DFT results

Zn3CdSSe2Te (space group P1, No. 1) was studied in PBEsol (remark: doubtful), where its static dielectric constant equals 11.

Within PBEsol, MgInAlTe4 (space group I-4, No. 82) (+1% uniaxial strain along [100]) is found to have a static dielectric constant of 11.

Within r2SCAN+D3(BJ), alpha-quartz germanium dioxide (+3% biaxial strain in the (0001) plane, other dimensions held) is found to have a static dielectric constant of 6. In experiments on unstrained GeO2 (phase not stated), the static permittivity is 7.44 (in the basal plane, 298 K, infrared).

KNa2CdH5 (space group Immm, No. 71) (on the lattice of KNa2MgH5) was studied in PBEsol, where its static dielectric constant equals 15.

GaNbO4 (gallium niobate) (space group P21212, No. 18) was studied in PBEsol, where its static dielectric constant equals 86.

Within PBEsol, Zn3Al2S5Se (space group R3, No. 146) is found to have a static dielectric constant of 9.

Within r2SCAN, Mg2CdZnSeS3 (space group Cm, No. 8) is found to have a static dielectric constant of 8.

Within PBEsol, KRbAl2O4 (space group I-4, No. 82) is found to have a static dielectric constant of 10.

Zn2SnGeP4 (space group I-4, No. 82) (+2.4% shear strain between [100] and [001]) was studied in PBEsol (remark: doubtful), where its static dielectric constant equals 14.

Rb2AuLiSe2 (space group C2/m, No. 12) was studied in r2SCAN, where its static dielectric constant equals 8.

Ba2SiS4 (barium thiosilicate) (space group Ama2, No. 40) was studied in PBEsol, where its static dielectric constant equals 12.

Within r2SCAN, In2Te5 (diindium pentatelluride) (space group I4/m, No. 87) is found to have a static dielectric constant of 21.

Within PBEsol, Cs3La3TeS5 (space group Cm) is found to have a static dielectric constant of 13.

Fr2NaAlF6 (space group Fm-3m) was studied in PBEsol, where its static dielectric constant equals 9.

Within PBEsol, InAl4As3Sb2 (space group Imm2, No. 44) (remark: doubtful) is found to have a static dielectric constant of 14.

Within r2SCAN, Sr4As2HBr (space group R-3m) is found to have a static dielectric constant of 20.

Cu2CdSiS2Se2 (space group Fmm2, No. 42) was studied in PBEsol (remark: doubtful), where its static dielectric constant equals 12.

Within LDA+U, AgCuAl2O4 (space group P-6m2) (-3.6% biaxial strain in the (0001) plane, other dimensions held) is found to have a static dielectric constant of 10.

Within N12, RbCaIrH6 (space group F-43m, No. 216) is found to have a static dielectric constant of 16.

Li2Ga2STe3 (space group C2, No. 5) was studied in PBEsol, where its static dielectric constant equals 10.

BaCaPdO4 (space group P2/m) was studied in PBEsol (remark: doubtful), where its static dielectric constant equals 14.

Within PBEsol, Cs2KLa3Se6 (space group C2/m, No. 12) is found to have a static dielectric constant of 13.

Within PBEsol, K2CdSnS4 (space group I-42m, No. 121) (at 3 GPa) is found to have a static dielectric constant of 9.

KO (potassium peroxide) (space group C2/m, No. 12) was studied in PBEsol, where its static dielectric constant equals 6.

Within r2SCAN+D3(BJ), CdZnSSe (space group Pm, No. 6) is found to have a static dielectric constant of 9.

Within PBEsol, K4SiGeP4 (space group I222, No. 23) (+1% uniaxial strain along [001]) is found to have a static dielectric constant of 11.

Cs3AgMoWO8 (space group P3m1, No. 156) was studied in PBEsol, where its static dielectric constant equals 10.

SiGe5N8 (space group Cc) was studied in PBEsol, where its static dielectric constant equals 10.

K3RbAg2Bi2 (space group Pm, No. 6) was studied in PBEsol (remark: doubtful), where its static dielectric constant equals 14.

MgCd4SeS4 (space group I-4, No. 82) was studied in PBEsol, where its static dielectric constant equals 9.

Within r2SCAN+D4, LiThNSe (space group R-3m, No. 166) is found to have a static dielectric constant of 16.

BaHAt (space group P4/nmm, No. 129) was studied in PBEsol, where its static dielectric constant equals 10.